Simulation summary

Compound; Space group; Case; Functional; Result
LaAu4AgGa2; R-3m; Cd substituting for Ag, 1 in 4; r²SCAN+SOC; D(E) averaged from about 0.4 eV below to about 0.4 eV above E_F 0.358 states/eV per atom
Nb2CrFe2Ru; No. 12; -; PBEsol+SOC; "D(E) averaged from about 0.4 eV below to about 0.4 eV above E_F 1.229 states/eV per atom; maximum site-projected spin moment 0.718 μB; maximum absolute local orbital moment 0.041 μB"